According to r2SCAN+rVV10 shifted to the HSE06 gap, triclinic C30H15IN9 in P1 has a refractive index at 589 nm at 41° to the c axis of 0.57, a 589 nm index of refraction with vibration direction approximately normal to (100) of 1.47 and a n(589 nm) at 28° from the b axis of 2.11.

According to r2SCAN shifted to the HSE06 gap + spin-orbit coupling, LaSAt in R-3m has a real part of the refractive index at 589 nm with the electric field perpendicular to c of 2.49 and a refractive index along the c axis at 589 nm of 2.45.

According to r2SCAN+rVV10 shifted to the HSE06 gap, monoclinic Cs2Hg3Br8 in C2/m has a refractive index at 589 nm in a direction 25° from the a axis of 1.81, a refractive index for 589 nm light polarised parallel to the b-axis of 1.89 and a refractive index at 589 nm at 44° to the c axis of 2.03.

According to r2SCAN+rVV10 shifted to the HSE06 gap, trigonal ZnNpBr6 in P-31m has a real part of the refractive index at 589 nm with the electric field perpendicular to c of 2.00 and a refractive index along the c axis at 589 nm of 2.10.

At the r2SCAN shifted to the HSE06 gap level, monoclinic CsLiSnO3 in P2_1/m shows a refractive index at 589 nm in a direction 24° from the a axis of 1.80, a refractive index at 589 nm at 48° to the c axis of 1.84 and a refractive index for 589 nm light polarised parallel to the b-axis of 1.87.

According to r2SCAN shifted to the HSE06 gap, orthorhombic AgScSnSe3 in Cmcm has a refractive index at 589 nm for light polarized along a of 4.34, a refractive index for 589 nm light polarised parallel to the b-axis of 5.08 and a refractive index along the c axis at 589 nm of 4.35.

At the r2SCAN+U shifted to the HSE06 gap level, monoclinic CoSbF5 in C2/c shows a refractive index for 589 nm light polarised parallel to the b-axis of 1.65, a refractive index at 589 nm for light polarized along a of 1.72 and a n(589 nm, E ⊥ ab) of 1.75.

At the r2SCAN+rVV10 shifted to the HSE06 gap level, tetragonal KNiPS4 in P4_2/mnm shows a real part of the refractive index at 589 nm with the electric field perpendicular to c of 2.15 and a refractive index along the c axis at 589 nm of 1.95.

According to r2SCAN shifted to the HSE06 gap, monoclinic LiEuP4O12 in C2/c has a refractive index for 589 nm light polarised parallel to the b-axis of 1.58, a refractive index at 589 nm in a direction 58° from the a axis of 1.58 and a refractive index at 589 nm at 22° to the c axis of 1.63.

At the r2SCAN+rVV10 shifted to the HSE06 gap level, monoclinic Ac4N2Te2S in C2/m shows a refractive index along the c axis at 589 nm of 2.84, a refractive index at 589 nm normal to the bc plane of 2.97 and a refractive index for 589 nm light polarised parallel to the b-axis of 3.07.

According to r2SCAN+rVV10 shifted to the HSE06 gap, rhombohedral C12H24N3O12Tb in R3 has a real part of the refractive index at 589 nm with the electric field perpendicular to c of 1.62 and a refractive index along the c axis at 589 nm of 1.66.

At the r2SCAN shifted to the HSE06 gap level, triclinic Ag2Cr2O7 in P-1 shows a refractive index at 589 nm in a direction 42° from the a axis of 2.53, a refractive index at 589 nm at 3° to the c axis of 2.83 and a n(589 nm) at 33° from the b axis of 3.12.

At the r2SCAN+rVV10 shifted to the HSE06 gap level, orthorhombic C10H10CoI in Cmcm shows a refractive index at 589 nm for light polarized along a of 2.16, a refractive index for 589 nm light polarised parallel to the b-axis of 1.83 and a refractive index along the c axis at 589 nm of 1.82.

At the r2SCAN shifted to the HSE06 gap level, rhombohedral CaHg2TeO6 in R-3 shows a real part of the refractive index at 589 nm with the electric field perpendicular to c of 2.23 and a refractive index along the c axis at 589 nm of 2.08.

According to r2SCAN shifted to the HSE06 gap, orthorhombic Sr2GaTiS5 in Cmc2_1 has a refractive index at 589 nm for light polarized along a of 2.46, a refractive index for 589 nm light polarised parallel to the b-axis of 2.33 and a refractive index along the c axis at 589 nm of 2.30.

At the r2SCAN+rVV10 shifted to the HSE06 gap level, rhombohedral CsPaAs2 in R-3m shows a real part of the refractive index at 589 nm with the electric field perpendicular to c of 5.72 and a refractive index along the c axis at 589 nm of 3.35.

According to r2SCAN shifted to the HSE06 gap, rhombohedral TlSn(SO4)2 in R-3 has a real part of the refractive index at 589 nm with the electric field perpendicular to c of 1.87 and a refractive index along the c axis at 589 nm of 1.88.

According to r2SCAN+rVV10 shifted to the HSE06 gap, β-Bi5O7I has a refractive index at 589 nm in a direction 51° from the a axis of 2.44, a refractive index at 589 nm at 34° to the c axis of 2.46 and a refractive index for 589 nm light polarised parallel to the b-axis of 2.56.

According to r2SCAN shifted to the HSE06 gap, rhombohedral Li5NCl2 in R-3m has a real part of the refractive index at 589 nm with the electric field perpendicular to c of 1.89 and a refractive index along the c axis at 589 nm of 1.91.

According to r2SCAN shifted to the HSE06 gap, monoclinic Li3TmBi2Se6 in C2/m has a refractive index (589 nm, nearly ⊥ ab plane) of 3.29, a refractive index at 589 nm in a direction 3° from the a axis of 3.55 and a refractive index for 589 nm light polarised parallel to the b-axis of 3.56.

At the r2SCAN+rVV10 shifted to the HSE06 gap level, rhombohedral Y2S3 in R-3c shows a real part of the refractive index at 589 nm with the electric field perpendicular to c of 2.47 and a refractive index along the c axis at 589 nm of 2.43. Experimentally, Y2S3 (P21/m) has a refractive index of 2.61 (at 589 nm, only one index listed) and a refractive index of 2.61 (at 589 nm).

At the r2SCAN shifted to the HSE06 gap + spin-orbit coupling level, monoclinic Cs2PbI4 in C2/m shows a refractive index at 589 nm in a direction 13° from the a axis of 2.22, a refractive index at 589 nm at 12° to the c axis of 2.27 and a refractive index for 589 nm light polarised parallel to the b-axis of 2.35.

According to r2SCAN+rVV10 shifted to the HSE06 gap, LiCaI3 in P21/m has a refractive index at 589 nm for light polarized along a of 1.92, a n(589 nm, E ⊥ ab) of 1.93 and a refractive index for 589 nm light polarised parallel to the b-axis of 1.94.

At the r2SCAN shifted to the HSE06 gap level, orthorhombic TlUSbO6 in Imma shows a refractive index at 589 nm for light polarized along a of 2.06, a refractive index for 589 nm light polarised parallel to the b-axis of 2.10 and a refractive index along the c axis at 589 nm of 2.06.